BaGeSiS4 in P21/m, S vacancy, site 4f at 0.29 0.5 0.59; r2SCAN+rVV10 with HSE06 band edges (remark: further charges may be stable); no-phonon line energy for hole trapping by the defect in charge state -1 2.83 eV; relaxation energy for hole capture in charge state -1 0.92 eV; avg. phonon energy (h⁺ capture at q = -1) 27 meV; S (Huang–Rhys, lower bound) for h⁺ capture at q = -1 33.7; classical nonradiative hole-trapping barrier (defect charge -1 before capture) 0.98 eV; peak emission energy Eem for hole capture at charge -1 (if radiative) 1.90 eV
triclinic ZnIn2Se2S2 in P1, point defect Vac_In, site 1a at 0.5 0.49 0.0; DFT-HSE06 (remark: further charges may be stable); (+3/+1) level relative to the valence band maximum 0.31 eV; (+3/+1) level's depth below the conduction band minimum 1.87 eV; (+1/-1) level relative to the valence band maximum 1.14 eV; (+1/-1) level's depth below the conduction band minimum 1.04 eV; (-1/-2) level relative to the valence band maximum 1.52 eV; (-1/-2) level's depth below the conduction band minimum 0.66 eV